DFT results

| compound | space group | theory | effective mass of electrons [m_0] |
|---|---|---|---|
| monoclinic SnGeI<sub>4</sub> | P2/c, #13 | r²SCAN | 0.35 |
| monoclinic La<sub>2</sub>FePdO<sub>6</sub> | C2/m, #12 | r²SCAN | 0.77 |
| orthorhombic LiBiO<sub>2</sub> | Ibam, #72 | r2SCAN+D4 | 0.33 |
| BaSnS2 | P21/c | r2SCAN+rVV10 | 0.39 |
| monoclinic LiH<sub>2</sub>PO<sub>2</sub> | C2/m, #12 | r2SCAN+D4 | 1.00 |
| chalcopyrite AgGaSe2 | I-42d | r²SCAN | 0.11 |
| trigonal InGaPS | P-3m1, #164 | r2SCAN+rVV10 | 0.15 |
| trigonal In<sub>2</sub>Ga<sub>4</sub>O<sub>9</sub> | P-3c1, #165 | r²SCAN | 0.23 |
| orthorhombic LiHfON | Pmmn, #59 | r²SCAN | 0.41 |
| MgCl2 | R-3m | PBE | 0.44 |
| h-BN | - | HSE06 with spin-orbit coupling where it matters | 0.62 |
| trigonal Mo<sub>2</sub>CCl<sub>2</sub> | P-3m1, #164 | r2SCAN+D4 | 1.41 |
| orthorhombic BaSbO<sub>2</sub>Cl | Cmcm, #63 | r²SCAN | 0.91 |
| LuSeI | Pmmn | r2SCAN+D4 | 0.62 |
| β-HfNCl | - | r2SCAN+D4 | 0.89 |
| cubic BaCuP | P2<sub>1</sub>3, #198 | r2SCAN+rVV10 | 0.61 |
| cubic SrH<sub>2</sub> | Fm-3m, #225 | r2SCAN+rVV10 | 0.51 |
| Na2BiSbS4 | Ccc2 | r²SCAN | 0.57 |
| trigonal AlGeSbO<sub>6</sub> | P312, #149 | r²SCAN | 0.28 |
| rhombohedral CaThAs<sub>2</sub> | R-3m, #166 | r2SCAN+rVV10 | 0.28 |
| monoclinic AgNO<sub>3</sub>·H<sub>2</sub>O | C2, #5 | r2SCAN+D4 | 1.17 |
| RhPS | Pca21 | r²SCAN | 0.69 |
| monoclinic SrSnGeO<sub>5</sub> | C2/c, #15 | r²SCAN | 0.36 |
| orthorhombic CaCu<sub>2</sub>SiSe<sub>4</sub> | I222, #23 | r²SCAN | 0.40 |